DFT (PBE) predicts that orthorhombic Fe3PtNi2 in Cmmm, orthorhombic has a net moment of 1.63 μB/atom. DFT (PBEsol) gives hexagonal Mn3Sn in P6_3/mmc, hexagonal a lattice constant a of 5.367 Å, a lattice constant c of 4.248 Å, a density of 8.886 g/cm³, a mean distance to the nearest neighbour of 2.494 Å and a shortest distance between two atoms of 2.429 Å. DFT-LDA gives a 2D sheet of Janus SnSSe in P3m1, trigonal (2 monolayers) a cleavage energy of 0.19 J/m2. PET-OMAD-S (machine-learned potential) predicts that the (11-20) surface of HfZrN2 in P-6m2 (4.7 Å film) has a surface energy of 2.55 J/m2. WC predicts that tetragonal SrCaSbI(110) in P4/mmm, tetragonal (film thickness 6.6 Å) has a computed smallest direct gap of 0.796 eV. SevenNet-0 (machine-learned potential) gives the (100) surface of Bi2Se3 in Pnma (5.8 Å film) a surface energy of 0.02 J/m2. HSE06@PBE predicts that monoclinic Os2P2NCl(010) in Pc, monoclinic (film thickness 5.6 Å) has an electron affinity of 4.62 eV. r2SCAN meta-GGA gives tetragonal LaPd2Sb2(100) in P4/nmm, tetragonal (film thickness 9.3 Å) a density of states within about 0.2 eV of the Fermi level of 0.515 states/eV per atom.